Calculated properties

C10H4I2O3 [P-1] by r²SCAN+rVV10 → theoretical band gap 2.3 eV
AuNSr2 [Cmcm] by DFT-HSE06 → theoretical band gap 0.0 eV
Ge3Cl5F [Cm] by DFT-HSE06 → theoretical band gap 3.8 eV
O2SbU2 [I4/mmm] by DFT-HSE06 → theoretical band gap 0.0 eV
Ni6OF11 [Amm2] by DFT-HSE06 → theoretical band gap 2.5 eV
Cs2LaPrSe4 [P2/m] by DFT-HSE06 (remark: 4f levels left out) → theoretical band gap 2.7 eV
Cu2MnS8Ti3 [R-3m] by DFT-HSE06 → theoretical band gap 0.0 eV
Cu-MOF-74 (C8H2Cu2O6) by DFT-HSE06 → theoretical band gap 2.5 eV
HfCuAl2 [P4/mmm] by DFT-r2SCAN → theoretical band gap 0.0 eV
C20H22CdN8O6 [P-1] by r²SCAN+rVV10 → theoretical band gap 2.1 eV
O7Rh2Zr2 [Fd-3m] by DFT-HSE06 → theoretical band gap 2.9 eV
NiO4U [Imma] by DFT-HSE06 → theoretical band gap 3.3 eV
BrNdO [P4/nmm] by GW (G₀W₀@r²SCAN) (remark: 4f levels left out) → theoretical band gap 6.7 eV
Br3Ce3O6Ta [P63/m] by DFT-HSE06 → theoretical band gap 0.0 eV
C4H15N9O12 [P-1] by r²SCAN+rVV10 → theoretical band gap 2.1 eV
Bi4O19Pd6 [I23] by DFT-HSE06 → theoretical band gap 0.0 eV
Ba2Mg2Pd [C2/c] by DFT-r2SCAN → theoretical band gap 0.0 eV
Gd4Se4Te3 [C2/m] by DFT-HSE06 → theoretical band gap 2.1 eV
CrNi2Pt8 [C2/m] by DFT-r2SCAN → theoretical band gap 0.0 eV
S4Sc2U [Cmcm] by DFT-HSE06 → theoretical band gap 0.0 eV
Br7Na3Th [Cm] by DFT-HSE06 → theoretical band gap 4.9 eV
Cl6Cu2Fr2Na [C2/m] by r²SCAN+rVV10 → theoretical band gap 0.0 eV
CaCo2AsN [Cmcm] by DFT-r2SCAN → theoretical band gap 0.0 eV
BeK2S2 [Ibam] by DFT-HSE06 → theoretical band gap 4.3 eV